Calculations on the Ga_Hg defect (site 2 of 3) in CdHg3Te5Zn (C2, No. 5) (1 of 9 replaced) with r2SCAN meta-GGA yield a calculated gap between the highest occupied and lowest unoccupied levels of 0.000 eV.
Calculations on As4Ga4InP(010) surface (Imm2, No. 44) (4.0 Å thick film) with PBEsol+D3 yield a calculated minimum vertical band gap of 1.376 eV.
With PET-OMat-S (machine-learned potential), we obtain for Au2Cu3InSn6(11-20) surface (R-3, No. 148) (7.5 Å thick film) a surface energy γ of 0.5 J/m².
Calculations on Al4Ga4Mg5(110) surface (I4/m, No. 87) (7.7 Å thick film) with DFT-LDA (remark: doubtful) yield a density of electronic states g(E) within roughly 0.2 eV on either side of the Fermi level of 0.362 states/eV per atom.
Calculations on AsSe3Y4 (Pm-3m, No. 221) with r2SCAN meta-GGA yield a density of electronic states g(E) within roughly 0.4 eV on either side of the Fermi level of 0.420 states/eV per atom.
Calculations on the Nb_Ti defect (next to 2 Co, 4 Cu and 8 Ti) in CoCuTi2 (P4mm, No. 99) (1 of 16 replaced) with r2SCAN meta-GGA yield a substitution energy E_sub of 0.2 eV.
With HSE06 hybrid DFT, we obtain for a neutral Sb-on-Sr antisite in Sr4Sb3 (I-43d) (28-atom cell) a density of electronic states g(E) within roughly 0.4 eV on either side of the Fermi level of 0.492 states/eV per atom.
Calculations on the Cd_Al defect in AlAsIn3Sb3 (Pmm2, No. 25) (1 of 4 replaced) with r2SCAN+D4 (remark: doubtful: it includes the strain energy of another functional's geometry) yield a substitution energy E_sub of 0.5 eV.
With r2SCAN+SOC, we obtain for the La_Y defect in Ga2YZn (P4/mmm, No. 123) (1 of 8 replaced) a density of electronic states g(E) within roughly 0.4 eV on either side of the Fermi level of 0.345 states/eV per atom.
Calculations on SrRh2Ga2 (I4/mmm) with PET-OMat-S (machine-learned potential) (remark: without LO-TO splitting) yield an ω_max(Γ) of 244 cm^-1.
With HISS, we obtain for CuMg6Zn(100) surface (I4/mmm, No. 139) (11.0 Å thick film) a calculated bandgap of 0.0 eV.
With HSE06 hybrid DFT, we obtain for Co3RuSi8 (Fmmm, No. 69) a density of electronic states g(E) within roughly 0.4 eV on either side of the Fermi level of 0.321 states/eV per atom.